Computed values

Within vdW-DF2, Bi(NMe2)3 adsorbed on bare Cu(111) (not dissociated, surface concentration 0.67E14 cm-2) (remark: the same calculation in r2SCAN+rVV10 missed its lab check; partly dissociated, with a bond stretched by over 18%; at best metastable, as a reacted form is lower in r2SCAN+rVV10) is found to have an E_ad (negative values indicate attraction to the surface) of -1.30 eV. Within RPBE, O₂ adsorbed on TiN(111) terminated by a complete O layer on the sites of the next N layer (not dissociated, surface concentration 1.08E14 cm-2) (remark: not checked against measurements; an idealized termination; at best metastable, as a reacted form is lower in r2SCAN+rVV10; a bond of the surface opens) is found to have an E_ad (negative values indicate attraction to the surface) of -2.00 eV. Within RPBE-D3//r²SCAN+rVV10, B₂H₆ on amorphous SiO₂ with 4.1 OH/nm² (not dissociated, surface concentration 0.69E14 cm-2) (remark: the same calculation in r2SCAN+rVV10 missed its lab check; one small patch, and a learned potential made the glass; the surface is metastable, as it has a lower form) is found to have an E_ad (negative values indicate attraction to the surface) of -0.40 eV. Within RPBE//rev-vdW-DF2, SiH2Cl2 adsorbed on Si-terminated Mo5Si3(110) (remark: the same calculation in rev-vdW-DF2 missed its lab check) is found to have an adsorption energy, with more negative values meaning stronger binding of -0.47 eV and a ΔE_f (vs. HCl(g), SiH₄(g), H₂(g)) of -1.89 eV. Within r²SCAN+rVV10//rev-vdW-DF2, C2H2 adsorbed on Si-terminated MnP-type RhSi(011) (axes b < a < c) (remark: the same calculation in rev-vdW-DF2 missed its lab check) is found to have an adsorption energy, with more negative values meaning stronger binding of -2.40 eV and a formation energy ΔE_f with respect to gaseous CH₄ and H₂ of 2.51 eV. the MoO₂I adsorbate on the Si termination of hexagonal MoSi₂(101̄1) was studied in RPBE//rev-vdW-DF2 (remark: the same calculation in rev-vdW-DF2 missed its lab check), where its adsorption energy, with more negative values meaning stronger binding equals -3.32 eV and its reaction energy to form it from solid molybdenum and gaseous HI, H₂O and H₂ equals -2.05 eV. SiH2(NMe2)2 adsorbed on hydroxylated α-Al2O3(0001), with 15.3 bridging OH per nm² (coverage 0.73 per nm², intact) was studied in HSE06-D3//r²SCAN+rVV10 (remark: not checked against measurements), where its E_ad (negative values indicate attraction to the surface) equals -0.75 eV. Within optB88-vdW//rev-vdW-DF2, SiF₃CH₃ on Ni/Si-terminated NiSi(111) (remark: the same calculation in rev-vdW-DF2 missed its lab check) is found to have an adsorption energy, with more negative values meaning stronger binding of -0.40 eV and a ΔE_f [CH₄(g)/SiH₄(g)/HF(g)/H₂(g) reference] of -4.42 eV. Within RPBE//rev-vdW-DF2, CH₂NH on W(110) (remark: the same calculation in rev-vdW-DF2 missed its lab check) is found to have an adsorption energy, with more negative values meaning stronger binding of -1.95 eV and a ΔE_f (vs. CH₄(g), NH₃(g), H₂(g)) of 0.51 eV. Within HSE06-D3//r²SCAN+rVV10, C₂H₂ on amorphous HfO₂ with 6.7 OH/nm² (not dissociated, surface concentration 0.84E14 cm-2) (remark: not checked against measurements; one small patch, and a learned potential made the glass) is found to have an E_ad (negative values indicate attraction to the surface) of -0.62 eV. Al(CH3C(O)CHC(O)CH3)Cl₂ adsorbed at the Al/Sc-terminated (111) face of Al₃Sc (acac: acetylacetonate) was studied in optB88-vdW//rev-vdW-DF2 (remark: the same calculation in rev-vdW-DF2 missed its lab check), where its adsorption energy, with more negative values meaning stronger binding equals -2.04 eV and its energy of formation from Al(s), CH₄(g), H₂O(g), HCl(g) and H₂(g) equals -1.37 eV. Within HSE06-D3//r²SCAN+rVV10, MoO2Cl2 adsorbed on fluorinated monoclinic ZrO2(-111), with 18.0 F per nm² (coverage 0.75 per nm², intact) (remark: not checked against measurements; the surface is metastable, as it has a lower form; a bond of the surface opens) is found to have an E_ad (negative values indicate attraction to the surface) of -1.20 eV. N₂O on β-Si₃N₄(0001) (6.0 F/nm², 6.0 NH/nm²) (not dissociated, surface concentration 0.67E14 cm-2) was studied in RPBE-D3//r²SCAN+rVV10 (remark: not checked against measurements), where its E_ad (negative values indicate attraction to the surface) equals -0.20 eV. AlMe2Cl adsorbed on Si(111), with one OH on each top Si atom (not dissociated, surface concentration 0.87E14 cm-2) was studied in ωB97M-V//r²SCAN+rVV10 (remark: not checked against measurements; an idealized termination; counts from the monomer, though the vapour can be largely dimers), where its E_ad (negative values indicate attraction to the surface) equals -1.51 eV. Within ωB97M-V//r²SCAN+rVV10, SiHMe3 adsorbed on hydroxylated anatase TiO2(001), with 4.7 terminal OH per nm² (not dissociated, surface concentration 0.78E14 cm-2) (remark: not checked against measurements; the real surface's reconstruction is left out) is found to have an E_ad (negative values indicate attraction to the surface) of -0.52 eV. AlH3(N(CH3)3) adsorbed on Al-terminated γ-TiAl(110) was studied in rev-vdW-DF2 (remark: this method missed its lab check), where its adsorption energy, with more negative values meaning stronger binding equals -1.90 eV and its reaction energy to form it from solid aluminum and gaseous CH₄, NH₃ and H₂ equals 0.70 eV. Si₃H₈* on Si-terminated TiSi₂(021) (C49 phase, cell with a < c < b) was studied in r²SCAN+rVV10//rev-vdW-DF2 (remark: the same calculation in rev-vdW-DF2 missed its lab check; an adsorbate has partly split), where its adsorption energy, with more negative values meaning stronger binding equals -1.10 eV and its formation energy ΔE_f with respect to gaseous SiH₄ and H₂ equals -0.91 eV. Within r²SCAN+rVV10//rev-vdW-DF2, Ru(C6H6)(chd) adsorbed on Ru(0001) precovered with 1.3 chd per nm² (1.59 nm² cell, chd: 1,3-cyclohexadiene) (remark: the same calculation in rev-vdW-DF2 missed its lab check on clean surfaces; the search may have missed a lower arrangement of the layer) is found to have an adsorption energy, with more negative values meaning stronger binding of -1.52 eV and an adsorption energy penalty vs. the clean surface (positive = weaker binding) of 0.63 eV. Within RPBE, SiH₃ on Ir(111) precovered with 0.25 ML O in fcc sites, (2×2) cell (not dissociated, surface concentration 0.98E14 cm-2) (remark: not checked against measurements; at best metastable, as a reacted form is lower in r2SCAN+rVV10) is found to have an E_ad (negative values indicate attraction to the surface) of -2.11 eV. NH₂ adsorption on hydroxylated hexagonal La₂O₃(0001), OH coverage 10.0 nm⁻² (not dissociated, surface concentration 0.83E14 cm-2) was studied in RPBE-D3//r²SCAN+rVV10 (remark: not checked against measurements; one of several forms of this termination; the surface is metastable, as it has a lower form), where its E_ad (negative values indicate attraction to the surface) equals -0.61 eV. AlMe3 adsorbed on amorphous Si2N2O with 1.7 NH2, 3.4 OH and 3.4 NH per nm² (coverage 0.85 per nm², intact) was studied in r²SCAN+rVV10 (remark: not checked against measurements; one small patch, and a learned potential made the glass; counts from the monomer, though the vapour can be largely dimers; the surface is metastable, as it has a lower form), where its E_ad (negative values indicate attraction to the surface) equals -1.43 eV. H2 adsorbed on bare Ti(0001) (coverage 0.84 per nm², intact) was studied in vdW-DF2 (remark: the same calculation in r2SCAN+rVV10 missed its lab check; at best metastable, as a reacted form is lower in r2SCAN+rVV10), where its E_ad (negative values indicate attraction to the surface) equals -0.09 eV. Within rev-vdW-DF2//r²SCAN+rVV10, H₂O on Ge(100)-(2×1) where every dimer carries one SH on one atom and one H on the other, the SH always on the same side of the row (not dissociated, surface concentration 0.78E14 cm-2) (remark: not checked against measurements) is found to have an E_ad (negative values indicate attraction to the surface) of -0.40 eV. SiH3F adsorbed on Si-terminated tetragonal WSi2(112) was studied in optB88-vdW//rev-vdW-DF2 (remark: the same calculation in rev-vdW-DF2 missed its lab check), where its adsorption energy, with more negative values meaning stronger binding equals -0.32 eV and its ΔE_f (vs. HF(g), SiH₄(g), H₂(g)) equals -1.48 eV.